Computed values

SrMn2F6 (P-31m), (10-11) surface, 3.5 Å film | r2SCAN+rVV10 (remark: doubtful: it includes the strain energy of another functional's geometry) | specific surface energy: 0.56 J/m2
Ca2AsI(11-20) (R-3m, rhombohedral), 10.8 Å thin film | AM05 (remark: doubtful: it includes the strain energy of another functional's geometry) | specific surface energy: 0.70 J/m2